DFT results

With harmonic transition-state theory on rev-vdW-DF2, we obtain for SiHN(CH3)2* dissociation into N(CH3)2* and SiH* on Mo(110) (remark: this method missed its lab check on barriers) a log₁₀ of the forward rate constant kf (s⁻¹) at 200 °C of 7.7, a log₁₀ of the forward rate constant kf (s⁻¹) at 300 °C of 8.4, a log₁₀ of the forward rate constant kf (s⁻¹) at 400 °C of 8.9 and a base-10 logarithm of the per-site reverse rate constant in s⁻¹ at 300 °C and unit coverages of 5.9.
Calculations on the reaction NH3* + F* → NH2* + HF* on Ru/Si-terminated CsCl-type RuSi(110) with harmonic transition-state theory on optB88-vdW//rev-vdW-DF2 (remark: the same calculation in rev-vdW-DF2 missed its lab check on barriers) yield a lg(kf/s⁻¹) at 200 °C, site-normalised, unit coverages of -2.6, a lg(kf/s⁻¹) at 300 °C, site-normalised, unit coverages of 0.1, a lg(kf/s⁻¹) at 400 °C, site-normalised, unit coverages of 1.9 and a base-10 logarithm of the per-site reverse rate constant in s⁻¹ at 300 °C and unit coverages of 11.0.
Calculations on CH3NHCH2(ads) → CH3NHCH(ads) + H(ads) on the Ru(10-11) surface with harmonic transition-state theory on rev-vdW-DF2 (remark: this method missed its lab check on barriers) yield a log₁₀ of the forward rate constant kf (s⁻¹) at 200 °C of 10.4, a log₁₀ of the forward rate constant kf (s⁻¹) at 300 °C of 10.9, a log₁₀ of the forward rate constant kf (s⁻¹) at 400 °C of 11.3 and a base-10 logarithm of the per-site reverse rate constant in s⁻¹ at 300 °C and unit coverages of 7.0.
With harmonic transition-state theory on rev-vdW-DF2, we obtain for the dissociation of adsorbed BO into adsorbed B and O on Al/Ni-terminated NiAl(110) (remark: this method missed its lab check on barriers; the barrier may be too low, as DFT didn't follow the whole path) a log₁₀ of the forward rate constant kf (s⁻¹) at 200 °C of -2.6, a log₁₀ of the forward rate constant kf (s⁻¹) at 300 °C of 0.0, a log₁₀ of the forward rate constant kf (s⁻¹) at 400 °C of 1.8 and a base-10 logarithm of the per-site reverse rate constant in s⁻¹ at 300 °C and unit coverages of 6.7.
With harmonic transition-state theory on RPBE//rev-vdW-DF2, we obtain for H2* dissociation to 2 H* on CO/Rh(111) at a coverage of 9.9 CO/nm² (1.01 nm² cell) (remark: the reactant is unbound in this method, so this means little) a log₁₀ of the forward rate constant kf (s⁻¹) at 200 °C of 12.3, a log₁₀ of the forward rate constant kf (s⁻¹) at 300 °C of 12.4 and a log₁₀ of the forward rate constant kf (s⁻¹) at 400 °C of 12.5.
Calculations on SiH3CH3* → SiH2CH3* + H* on F-precovered, Si-terminated tetragonal MoSi2(112) (14.5 F/nm²) (1.24 nm² cell) with harmonic transition-state theory on r2SCAN+rVV10//rev-vdW-DF2 (remark: the same calculation in rev-vdW-DF2 missed its lab check on clean surfaces' barriers; the surface itself rearranges; the layer has a lower arrangement that the search missed; the layer rearranges into a higher form than its reference, and a lower one may exist; may include a further rebuilding of the surface) yield a log₁₀ of the forward rate constant kf (s⁻¹) at 200 °C of 3.2, a log₁₀ of the forward rate constant kf (s⁻¹) at 300 °C of 4.6, a log₁₀ of the forward rate constant kf (s⁻¹) at 400 °C of 5.6 and a base-10 logarithm of the per-site reverse rate constant in s⁻¹ at 300 °C and unit coverages of 6.0.
Calculations on the surface reaction AlCl2* → AlCl* + Cl* on the Al-terminated γ-TiAl(110) surface with harmonic transition-state theory on rev-vdW-DF2 (remark: this method missed its lab check on barriers) yield a log₁₀ of the forward rate constant kf (s⁻¹) at 200 °C of 9.2, a log₁₀ of the forward rate constant kf (s⁻¹) at 300 °C of 9.8, a log₁₀ of the forward rate constant kf (s⁻¹) at 400 °C of 10.2 and a base-10 logarithm of the per-site reverse rate constant in s⁻¹ at 300 °C and unit coverages of 11.6.
With harmonic transition-state theory on rev-vdW-DF2, we obtain for the decomposition of adsorbed SiH2Cl2 to adsorbed SiHCl2 and adsorbed H on silicon-terminated C54 TiSi2(111) with 10.3 preadsorbed chlorine atoms per square nanometer (1.36 nm² cell) (remark: this method missed its lab check on clean surfaces' barriers; the surface itself rearranges; the layer rearranges into a lower form than its reference; an adsorbed state may be short-lived; the layer has a lower arrangement that the search missed; counts from the reactant's rearranged layer; the top may be too high, as its layer is in a higher form than the reactant's; may include a further rebuilding of the surface) a log₁₀ of the forward rate constant kf (s⁻¹) at 200 °C of -3.5, a log₁₀ of the forward rate constant kf (s⁻¹) at 300 °C of -0.8 and a log₁₀ of the forward rate constant kf (s⁻¹) at 400 °C of 1.1.
Calculations on the reaction Ni(CH2CHCH)(Cp)* → Ni(Cp)* + CH2CHCH* on Ni(111) with harmonic transition-state theory on RPBE//rev-vdW-DF2 yield a log₁₀ of the forward rate constant kf (s⁻¹) at 200 °C of 10.9, a log₁₀ of the forward rate constant kf (s⁻¹) at 300 °C of 11.2, a log₁₀ of the forward rate constant kf (s⁻¹) at 400 °C of 11.5 and a base-10 logarithm of the per-site reverse rate constant in s⁻¹ at 300 °C and unit coverages of 10.1.
With harmonic transition-state theory on RPBE//rev-vdW-DF2, we obtain for Ta((CH3)3CNH)(NH2)* → Ta(NH2)* + (CH3)3CNH* on the N-terminated ε-TaN(10-11) surface a log₁₀ of the forward rate constant kf (s⁻¹) at 200 °C of 6.2, a log₁₀ of the forward rate constant kf (s⁻¹) at 300 °C of 7.5, a log₁₀ of the forward rate constant kf (s⁻¹) at 400 °C of 8.3 and a base-10 logarithm of the per-site reverse rate constant in s⁻¹ at 300 °C and unit coverages of 8.5.
Calculations on the surface reaction CH3C(ads) → CH2C(ads) + H(ads) on ScSi(010) with mixed Sc/Si termination (c < a < b) with harmonic transition-state theory on RPBE//rev-vdW-DF2 yield a log₁₀ of the forward rate constant kf (s⁻¹) at 200 °C of 5.7, a log₁₀ of the forward rate constant kf (s⁻¹) at 300 °C of 7.0, a log₁₀ of the forward rate constant kf (s⁻¹) at 400 °C of 8.0 and a base-10 logarithm of the per-site reverse rate constant in s⁻¹ at 300 °C and unit coverages of 5.9.
With harmonic transition-state theory on rev-vdW-DF2, we obtain for ring cleavage of surface-bound cyclo[CCHCHCHCH] to give the open-chain species CHCHCHCHC* on Ir(211) (remark: this method missed its lab check on barriers) a log₁₀ of the forward rate constant kf (s⁻¹) at 200 °C of 1.9, a log₁₀ of the forward rate constant kf (s⁻¹) at 300 °C of 3.9, a log₁₀ of the forward rate constant kf (s⁻¹) at 400 °C of 5.2 and a log₁₀ of the backward rate constant kb (s⁻¹) at 300 °C of 1.8.
With harmonic transition-state theory on rev-vdW-DF2, we obtain for CHCHCH* → CHCHC* + H* on the Si-terminated tetragonal WSi2(112) surface (remark: this method missed its lab check on barriers) a log₁₀ of the forward rate constant kf (s⁻¹) at 200 °C of 5.7, a log₁₀ of the forward rate constant kf (s⁻¹) at 300 °C of 7.0, a log₁₀ of the forward rate constant kf (s⁻¹) at 400 °C of 7.9 and a base-10 logarithm of the per-site reverse rate constant in s⁻¹ at 300 °C and unit coverages of 1.6.
Calculations on O loss from adsorbed MoON to give MoN* and O* on β-Mo2N(001) with Mo/N termination with harmonic transition-state theory on rev-vdW-DF2 (remark: this method missed its lab check on barriers) yield a log₁₀ of the forward rate constant kf (s⁻¹) at 200 °C of 0.2, a log₁₀ of the forward rate constant kf (s⁻¹) at 300 °C of 2.5, a log₁₀ of the forward rate constant kf (s⁻¹) at 400 °C of 4.0 and a base-10 logarithm of the per-site reverse rate constant in s⁻¹ at 300 °C and unit coverages of 9.3.
With harmonic transition-state theory on optB88-vdW//rev-vdW-DF2, we obtain for breakdown of AlH(CH3)Cl already adsorbed on Al/Sc-terminated Al3Sc(111) into AlHCl* and CH3* (remark: the same calculation in rev-vdW-DF2 missed its lab check on barriers) a log₁₀ of the forward rate constant kf (s⁻¹) at 200 °C of 4.8, a log₁₀ of the forward rate constant kf (s⁻¹) at 300 °C of 6.1, a log₁₀ of the forward rate constant kf (s⁻¹) at 400 °C of 7.1, a base-10 logarithm of the per-site reverse rate constant in s⁻¹ at 300 °C and unit coverages of 7.6 and a log10 of the fraction of gas-phase collisions with the surface that lead to reaction at 300 °C of 0.0.